Calculated properties

- pyridine adsorbed on amorphous SiO2 with 2.1 OSiMe3 and 2.1 OH per nm², coverage 0.69 per nm², intact: HSE06-D3//r2SCAN+rVV10 (remark: not checked against measurements; distant slab atoms move, so it may depend on the cell's size; one small patch, and a learned potential made the glass; the surface is metastable, as it has a lower form) E_ads (negative for stable adsorption) -0.82 eV